Simulation summary

At the r2SCAN level, CaTi2Ir2 (I4/mmm) shows a density of 8.92 g/cm³, an energy above the convex hull of competing phases of -27 meV/atom, an atomisation energy per atom of 5.93 eV atom⁻¹ and a DOS(E_F) of 0.80 per eV per atom.

According to r2SCAN, LaTh2Si6 (I41/amd) has a net magnetization of 0.00 μB per atom.